Computed values

Crystal & Symmetry & Case & Method & Theoretical width of the largest electronic gap close to E_F [eV] & Theoretical energy of the lowest unoccupied state relative to the highest occupied state [eV] & observed \\
\hline
In3GaSe4 & P3m1 & neutral gallium vacancy (V_{Ga}), 32-atom cell & r²SCAN+rVV10 & 0.295 & 0.000 & - \\
rutile TiO2 & - & hafnium substituting for titanium (Hf_{Ti}), 1 in 8 & RPBE & 1.903 & 1.903 & undoped TiO2 (rutile, P42/mnm): band gap 3.0 eV (bulk) \\
Na2PS3 & C2/m & - & revPBE & 2.870 & 2.870 & - \\
CuCrSnS4 & Imma & gallium substituting for tin (Ga_{Sn}), 1 in 4 & HSE06 & 1.020 & 0.000 & undoped CuCrSnS4 (cubic, Fd-3m): band gap 0.9 eV \\
SnSiO4 & Cmmm & neutral oxygen vacancy (V_{O}) (3-fold site), 24-atom cell & HSE03 & 3.313 & 3.313 & - \\
Al8P3As5 & Cm & - & HSEsol & 2.035 & 2.035 & - \\
SnGe7Se8 & Cm & - & optB88-vdW & 0.939 & 0.939 & - \\
BaSrF2I2 & Imma & - & HSE06@PBE & 5.229 & 5.229 & - \\